Calculated properties

When a vacancy of Al next to a vacancy of N in wurtzite AlN [P63mc] (net spin 0 μB at charge +2 and 1 μB at charge +1) is calculated with HISS (remark: the spin is unsure; may be a broken-symmetry spin state), the mass-weighted displacement ΔQ between the charge states (+2/+1) is 1.27 amu^½ Å and the largest displacement of an atom between the charge states (+2/+1) is 0.12 Å.
When the reaction CH3CH(CH3)OH* → CH3CH(CH2)OH* + H* on Mo(110) precovered with 1.8 CH2CHCHCH2 per nm² (1.12 nm² cell) is calculated with RPBE//rev-vdW-DF2 (remark: the layer has a lower arrangement that the search missed; the reactant is unbound in this method, so this means little), the activation barrier from the adsorbed reactant is 0.84 eV.
We ran DFT-PBEsol on the band of the N-C stretch of CH3 bonded to N (mixed with the C-C stretch of CH3 bonded to C; N-C stretch of CH2 bonded to C and N; 2 modes per cell) at the reacting site after the step N-H* + Hf(NEtMe)4 → N-Hf(NEtMe)3* + HNEtMe on Si(100)-(2×1), with one NH2 and one H on each dimer, and every NH2 on the same side of the row (1.2 nm² cell) (remark: the product may have lower forms) and found that its mean length of the stretching bonds is 1.445 Å.
When an interstitial boron atom (B$_{\mathrm{i}}$) in antimonselite (Sb$_{2}$Se$_{3}$) is calculated with r2SCAN+rVV10 with HSE06 band edges (remark: a lower state may be missing), the transition level above valence band (+3/+1) is 0.52 eV, the transition level below conduction band (+3/+1) is 0.90 eV, the transition level above valence band (+1/-1) is 1.20 eV and the transition level below conduction band (+1/-1) is 0.22 eV.
When the reaction Rh(cod)Cp(g) + 5/18 (CH3)3CNH2(g) → Rh(s) + cod(g) + 35/18 CH3CCH(g) + 5/18 HCN(g) (cod: 1,5-cyclooctadiene) is calculated with ωB97M-V with measured sublimation enthalpies (remark: this method missed its lab check), the reaction enthalpy at 298 K is 3.01 eV.
We ran HISS on magnesium at the copper position (MgCu) in Cu$_{2}$O [Pn$\bar{3}$m, no. 224] (net spin moment: 1 μB for charge 0, 0 μB for charge -1, metastable defect configuration for charge 0) (remark: such values missed their lab check) and found that its emission width at 0 K (electron capture at charge 0) is 0.18 eV and its emission width at 0 K (hole capture at charge -1) is 0.17 eV.
When O3 adsorbed on Cu(100), with half a layer of Cl in fourfold hollows (c(2×2)) (coverage 0.99 per nm², intact) is calculated with r2SCAN+rVV10 (remark: at best metastable, as a reacted form is lower in r2SCAN+rVV10; a bond of the surface opens), the net Bader charge on the adsorbate is -1.05 e and the work function change on adsorption is 0.62 eV.
When an O atom (bonded to 1 In, 1 Ga and 1 Zn; 2.93 Å from the defect) at an O vacancy with one H 4.4 Å away (charge -1; as H on metal; the missing O was bonded to 3 In; the metals nearest to the vacant site are In at 1.5 Å, In at 2.2 Å, Ga at 2.5 Å, In at 2.7 Å and In at 3.5 Å) in amorphous 3:1:2 indium-gallium-zinc oxide is calculated with DFT-r2SCAN (remark: such values missed their lab check; a learned potential made the glass; it may ionize in a larger cell; metals trap two of the electrons, and in HSE06 such forms are almost never as stable as charge +1; includes a lasting rearrangement of the glass; the sign means little, as η is near 1), the quadrupole coupling C_Q of ¹⁷O is -3.57 MHz and the field-gradient asymmetry η is 0.92.